Calculated properties

We ran r2SCAN+rVV10 on C11H8Cl3HgN3O (space group P-1) and found that its N–H nearest-neighbor distance is 1.02 angstrom, its C–H nearest-neighbor distance is 1.08 angstrom, its C–O nearest-neighbor distance is 1.23 angstrom, its C–N nearest-neighbor distance is 1.33 angstrom, its minimum C–C interatomic distance is 1.38 angstrom and its C–Cl nearest-neighbor distance is 1.74 angstrom.
We ran r2SCAN+rVV10 on CeLiCl5 (space group C2/c, no. 15) and found that its Li–Cl nearest-neighbor distance is 2.36 angstrom and its Ce–Cl nearest-neighbor distance is 2.59 angstrom.
When Hg2P3Cl (space group C2/c) is calculated with r2SCAN, the minimum P–P interatomic distance is 2.20 angstrom, the Hg–P nearest-neighbor distance is 2.46 angstrom and the Hg–Cl nearest-neighbor distance is 3.04 angstrom.
When Pt4Mg3Si2 (space group C2/m, no. 12) is calculated with r2SCAN, the Pt–Si nearest-neighbor distance is 2.32 angstrom and the Mg–Pt nearest-neighbor distance is 2.66 angstrom.
We ran r2SCAN on Zn5Ba2Ge3 (space group Ibam, no. 72) and found that its Zn–Ge nearest-neighbor distance is 2.58 angstrom and its Ba–Zn nearest-neighbor distance is 3.41 angstrom.
We ran r2SCAN+U on PaGeV2O8 (space group Cmm2) and found that its Ge–O nearest-neighbor distance is 1.87 angstrom, its V–O nearest-neighbor distance is 1.89 angstrom and its Pa–O nearest-neighbor distance is 2.07 angstrom.
When Cs2CdSn (space group Cmcm) is calculated with r2SCAN, the Cd–Sn nearest-neighbor distance is 2.77 angstrom and the minimum Cs–Cs interatomic distance is 4.05 angstrom.
We ran r2SCAN on TbAuAl (space group Pnma) and found that its Au–Al nearest-neighbor distance is 2.61 angstrom and its Tb–Au nearest-neighbor distance is 3.03 angstrom.
We ran r2SCAN on SnPdLi4O6 (space group C2, no. 5) and found that its Pd–O nearest-neighbor distance is 2.01 angstrom, its Li–O nearest-neighbor distance is 2.04 angstrom and its Sn–O nearest-neighbor distance is 2.07 angstrom.
We ran r2SCAN on V8Ta3Zr (space group P3m1, no. 156) and found that its minimum V–V interatomic distance is 2.49 angstrom, its Ta–V nearest-neighbor distance is 2.86 angstrom and its Zr–V nearest-neighbor distance is 2.97 angstrom.
When Cr3Li3GeO8 (space group R-3m, no. 166) is calculated with r2SCAN+U, the Ge–O nearest-neighbor distance is 1.90 angstrom, the Cr–O nearest-neighbor distance is 1.99 angstrom and the Li–O nearest-neighbor distance is 2.14 angstrom.
We ran r2SCAN on Zn3Ag4Mg2 (space group C2/m, no. 12) and found that its minimum Zn–Zn interatomic distance is 2.63 angstrom, its Ag–Zn nearest-neighbor distance is 2.69 angstrom and its Mg–Ag nearest-neighbor distance is 2.76 angstrom.
We ran r2SCAN+rVV10 on V2PTe2 (space group R-3m, no. 166) and found that its V–P nearest-neighbor distance is 2.40 angstrom and its V–Te nearest-neighbor distance is 2.74 angstrom.
We ran r2SCAN+rVV10 on ZrEuI6 (space group C2/c, no. 15) and found that its Zr–I nearest-neighbor distance is 2.87 angstrom and its Eu–I nearest-neighbor distance is 3.17 angstrom.
When Al2ZnAgLa (space group I-4m2, no. 119) is calculated with r2SCAN, the minimum Al–Al interatomic distance is 2.59 angstrom, the Ag–Al nearest-neighbor distance is 2.60 angstrom, the Zn–Al nearest-neighbor distance is 2.60 angstrom and the La–Al nearest-neighbor distance is 3.39 angstrom.
When IrCoMn2Ti2Ge2 (space group P-4m2, no. 115) is calculated with r2SCAN, the Co–Ge nearest-neighbor distance is 2.51 angstrom, the Mn–Ge nearest-neighbor distance is 2.51 angstrom, the Ti–Mn nearest-neighbor distance is 2.52 angstrom and the Ti–Ir nearest-neighbor distance is 2.56 angstrom.
We ran r2SCAN on PdNiV (space group C2/m, no. 12) and found that its V–Ni nearest-neighbor distance is 2.47 angstrom and its Ni–Pd nearest-neighbor distance is 2.59 angstrom.
When Sc2MgAu6 (space group C2/m) is calculated with r2SCAN, the Mg–Au nearest-neighbor distance is 2.82 angstrom and the Sc–Au nearest-neighbor distance is 2.85 angstrom.
We ran r2SCAN+rVV10 on SnBi2S4 (space group C2/m, no. 12) and found that its Bi–S nearest-neighbor distance is 2.74 angstrom and its Sn–S nearest-neighbor distance is 2.88 angstrom.
We ran r2SCAN on GaMnB (space group Cmmm, no. 65) and found that its minimum B–B interatomic distance is 1.73 angstrom, its Mn–B nearest-neighbor distance is 2.18 angstrom and its Ga–B nearest-neighbor distance is 2.39 angstrom.
When HfCrN2 (space group R-3m, no. 166) is calculated with r2SCAN, the Cr–N nearest-neighbor distance is 2.13 angstrom and the Hf–N nearest-neighbor distance is 2.21 angstrom.
We ran r2SCAN+rVV10 on CsKAu4P2 (space group I-4m2) and found that its Au–P nearest-neighbor distance is 2.32 angstrom, its K–Au nearest-neighbor distance is 3.73 angstrom and its Cs–Au nearest-neighbor distance is 3.76 angstrom.
We ran r2SCAN on Al6Ga2La (space group P4/mmm, no. 123) and found that its minimum Ga–Ga interatomic distance is 2.50 angstrom, its Ga–Al nearest-neighbor distance is 2.63 angstrom, its minimum Al–Al interatomic distance is 2.85 angstrom and its La–Ga nearest-neighbor distance is 3.19 angstrom.
We ran r2SCAN on Ga4Au4Sc3 (space group Immm, no. 71) and found that its minimum Ga–Ga interatomic distance is 2.48 angstrom, its Au–Ga nearest-neighbor distance is 2.53 angstrom and its Sc–Au nearest-neighbor distance is 2.94 angstrom.